DFT results

HSE06 run on wurtzite GaN (P63mc), interstitial H next to interstitial N, net spin 0 μB at charge +2 and 1 μB at charge +1 (remark: the pair isn't bound at some charges; from an extrapolated curve; such barriers missed their lab check, and real ones can be far lower) finished: classical electron capture barrier at charge +2 from the configuration coordinate diagram = 0.88 eV
DD-r2SCAN run on 4H-SiC (P63mc), Ge on Si's site next to interstitial H, on the quasi-cubic site of Si, net spin 0 μB at charge +1 and 1 μB at charge 0, in a metastable form at charge +1 (remark: one charge is never the lowest (negative U); one vibration describes it poorly; such barriers missed their lab check, and real ones can be far lower) finished: hole capture barrier E_b (classical, CCD, initial charge state q = 0) = 0.03 eV
HSE06 run on diamond cubic Si, defect pair of a substitutional N dopant and an interstitial O atom (N_Si–O_i), spin-polarized, total moment 1 μB at charge state 0 and 0 μB at charge state -1 (remark: such barriers missed their lab check, and real ones can be far lower) finished: classical electron capture barrier at charge 0 from the configuration coordinate diagram = 0.00 eV, Marcus-theory energy barrier to electron capture, initial charge 0 = 0.01 eV, Marcus barrier for valence-band hole capture by the -1 charge state = 0.52 eV
DD-r2SCAN run on polar orthorhombic HfO2 (Pca2_1, #29), substitutional Sr impurity at the Hf site (Sr_Hf), spin-polarized, total moment 0 μB at charge state 0 and 1 μB at charge state -1 (remark: a lower electronic state was found; one charge is never the lowest (negative U); such barriers missed their lab check, and real ones can be far lower) finished: hole capture barrier E_b (classical, CCD, initial charge state q = -1) = 0.21 eV
HISS run on monoclinic Ga2O3, substitutional vanadium impurity at the Ga site, Ga site with O coordination number 6 and average bond distance 2.00 Å, supercell moment 0 μB for charge +2, 1 μB for charge +1, metastable atomic arrangement for charge +2 (remark: the host also self-traps holes; such barriers missed their lab check, and real ones can be far lower) finished: hole capture barrier E_b (classical, CCD, initial charge state q = +1) = 0.00 eV, Marcus barrier for valence-band hole capture by the +1 charge state = 0.01 eV
r2SCAN run on beta-Si3N4 (P6_3/m, #176), defect pair of a substitutional B impurity at the Si site and a Si antisite on the N site (B_Si–Si_N), N site with 3 Si ligands, mean bond length 1.73 Å, net spin moment 1 μB when the charge is +1 and 0 μB when it is 0 (remark: the same atoms are lower as another defect; from an extrapolated curve; such barriers missed their lab check, and real ones can be far lower) finished: classical electron capture barrier at charge +1 from the configuration coordinate diagram = 2.08 eV